Computed values

crystal & space group & case & functional & calculated E$_{g}$ [eV] \\
\hline
AuAgCuPt$_{2}$Ba & Pma2, orthorhombic & (2+2) SL & r2SCAN meta-GGA & 0.00 \\